First-principles data

compound & space group & case & functional & remark & density of states within about 0.4 eV of the Fermi level [states/eV per atom] \\
\hline
TiHf3SSe7 & P3m1 & neutral Ti_{Hf} defect (site 2 of 3), 36-atom cell & rVV10 & doubtful: the average over energy may be far from the value at the Fermi level itself, and can even change the other way & 0.245 \\